DFT results

the LaYRuCu (110) surface (F-43m) (7.3 Å slab) was studied in HSE06, where its work function equals 3.15 eV. Within PET-OMat-S (machine-learned potential), V$_{\mathrm{Al}}^{0}$ (site 4 of 6) in Al$_6$NP$_4$As (Pm) (relative to the pure elements, supercell of 48 atoms) is found to have a defect formation energy of 4.38 eV. KNi$_2$Se$_2$ (I4/mmm) was studied in LDA, where its density of states within about 0.4 eV of the Fermi energy equals 1.113 states/eV per atom. Within HISS, FePt$_5$Zn$_4$ (P4/mmm) is found to have a computed band-gap energy of 0.00 eV.